Simulation summary

When Sc3B5O12 (space group Pmna) is calculated with r²SCAN, the shear modulus is 122 GPa, the Young's modulus is 308 GPa, the Poisson ratio is 0.26, the density is 3.76 g/cm³, the hydrostatic bulk modulus is 211 GPa and the universal anisotropy index is 0.45.

We ran r²SCAN on Sc4BS3 (space group Cmmm) and found that its mean interband ε2 from 800 to 2500 nm is 8.8.

When CoY6Te2 (space group Amm2) is calculated with r2SCAN+rVV10, the elastic constant (C44) is 30.5 GPa, the elastic constant (C55) is 50.2 GPa and the elastic constant (C66) is 50.8 GPa.

When Ni3Ge2 (space group Pmma) is calculated with r²SCAN, the interband ε2 (0.5 eV) is 61, the interband ε2 (0.75 eV) is 43, the interband ε2 (1 eV) is 37, the interband ε2 (1.25 eV) is 35, the interband ε2 (1.5 eV) is 26 and the interband ε2 (2 eV) is 15.

When Tb2Tl3SbSe6 (space group C2/m) is calculated with r2SCAN+rVV10, the hole mass (at 7° from c) is 0.28 m_e, the hole mass (at 7° from the normal to the bc plane) is 0.49 m_e and the hole mass (along b) is 0.54 m_e.

We ran r²SCAN on Cu2Cs2Sb2Se5 (space group P-1) and found that its r2SCAN gap without the coupling is 0.97 eV.

We ran r²SCAN on RhRu2YB2 (space group Cmmm) and found that its elastic constant (C11) is 398 GPa, its elastic constant (C12) is 161 GPa, its elastic constant (C13) is 141 GPa, its elastic constant (C22) is 402 GPa, its elastic constant (C23) is 134 GPa and its elastic constant (C33) is 411 GPa.

We ran r²SCAN on FeMn3P4 (space group Pm) and found that its bulk modulus is 128 GPa.